Calculated properties

BeHgS2 [No. 115] by PET-OMAD-S (machine-learned potential) (remark: doubtful: the cell and its end members may not have kept one structure) => energy of mixing from BeS and HgS in the F-43m structure 72.02 meV/atom